tetragonal HoFe4Al8 in I4/mmm, #139; r²SCAN (remark: 4f moments left out); log-log slope of magnetic moment versus volume 1.54; bulk modulus of elasticity 119 GPa
cubic Ba4CrPa3O12 in Im-3m, #229; r²SCAN; log-log slope of magnetic moment versus volume 0.30; bulk modulus of elasticity 133 GPa
tetragonal YbCr2Si2 in I4/mmm, #139; r²SCAN; log-log slope of magnetic moment versus volume 0.91; bulk modulus of elasticity 86.5 GPa
tetragonal Cr4Mn5Al in P4/mmm, #123; r²SCAN; log-log slope of magnetic moment versus volume 0.93; bulk modulus of elasticity 83.1 GPa
cubic HfFe in Pm-3m, #221; r²SCAN; log-log slope of magnetic moment versus volume 5.72; bulk modulus of elasticity 156 GPa
PdCr2Te6 in P-31m; r2SCAN+rVV10; log-log slope of magnetic moment versus volume 0.33; bulk modulus of elasticity 34.3 GPa
ScMn2 in Cmcm; r²SCAN; log-log slope of magnetic moment versus volume 1.01; bulk modulus of elasticity 65.7 GPa
cubic Co2HfIn in Fm-3m, #225; r²SCAN; log-log slope of magnetic moment versus volume 1.45; bulk modulus of elasticity 145 GPa
trigonal CoAuSb2 in P-3m1, #164; r²SCAN; log-log slope of magnetic moment versus volume 7.23; bulk modulus of elasticity 96.5 GPa
monoclinic ordered Ba0.3Ca0.7 in C2/m, #12; r²SCAN; log-log slope of magnetic moment versus volume 0.14; bulk modulus of elasticity 13.4 GPa
tetragonal MgCrRh2 in P4/mmm, #123; r²SCAN; log-log slope of magnetic moment versus volume 0.80; bulk modulus of elasticity 154 GPa
monoclinic Y3Cr2N6 in C2/m, #12; r²SCAN; log-log slope of magnetic moment versus volume 1.90; bulk modulus of elasticity 170 GPa
Ti5GeSi2 in I4/mcm; r²SCAN; log-log slope of magnetic moment versus volume 3.15; bulk modulus of elasticity 136 GPa
TiRhSn in P63/mmc; r²SCAN; log-log slope of magnetic moment versus volume 6.99; bulk modulus of elasticity 158 GPa
VCr in Imma; r²SCAN; log-log slope of magnetic moment versus volume 7.57; bulk modulus of elasticity 110 GPa
monoclinic Sr2MnN2 in C2/m, #12; r²SCAN; log-log slope of magnetic moment versus volume 1.01; bulk modulus of elasticity 65.2 GPa
orthorhombic TiCrGe in Pnma, #62; r²SCAN; log-log slope of magnetic moment versus volume 1.91; bulk modulus of elasticity 114 GPa
tetragonal Y5Co2Au in I4/mcm, #140; r²SCAN; log-log slope of magnetic moment versus volume 2.41; bulk modulus of elasticity 64.5 GPa
monoclinic CoTi2S4 in C2/m, #12; r²SCAN; log-log slope of magnetic moment versus volume 1.37; bulk modulus of elasticity 82.3 GPa
tetragonal HfCo2Ni in P4/mmm, #123; r²SCAN; log-log slope of magnetic moment versus volume 1.40; bulk modulus of elasticity 173 GPa
tetragonal Sr2ZnReO6 in I4/m, #87; r²SCAN; log-log slope of magnetic moment versus volume 0.08; bulk modulus of elasticity 151 GPa
tetragonal VFe2Co in P4/mmm, #123; r²SCAN; log-log slope of magnetic moment versus volume 1.00; bulk modulus of elasticity 160 GPa
trigonal Sc2HfZn3 in P-3m1, #164; r²SCAN; log-log slope of magnetic moment versus volume 2.20; bulk modulus of elasticity 94.9 GPa
Ti3Ta2Al3 in Immm; r²SCAN; log-log slope of magnetic moment versus volume 3.92; bulk modulus of elasticity 138 GPa
TiNbCo2 in P4/mmm; r²SCAN; log-log slope of magnetic moment versus volume 1.11; bulk modulus of elasticity 178 GPa
cubic CmIr2 in Fd-3m, #227; r²SCAN; log-log slope of magnetic moment versus volume 0.15; bulk modulus of elasticity 207 GPa
tetragonal MgTi4Pt5 in P4/mmm, #123; r²SCAN; log-log slope of magnetic moment versus volume 0.54; bulk modulus of elasticity 189 GPa
EuZn2P2 in P-3m1; r²SCAN; log-log slope of magnetic moment versus volume 0.00; bulk modulus of elasticity 71.8 GPa
V2RuIr in Amm2; r²SCAN; log-log slope of magnetic moment versus volume 6.52; bulk modulus of elasticity 270 GPa
MnRh4Al3 in I4/mmm; r²SCAN; log-log slope of magnetic moment versus volume 0.30; bulk modulus of elasticity 205 GPa
orthorhombic Ca2CoIr2 in Immm, #71; r²SCAN; log-log slope of magnetic moment versus volume 0.30; bulk modulus of elasticity 96.6 GPa
orthorhombic V5Fe6Zn in Immm, #71; r²SCAN; log-log slope of magnetic moment versus volume 1.78; bulk modulus of elasticity 127 GPa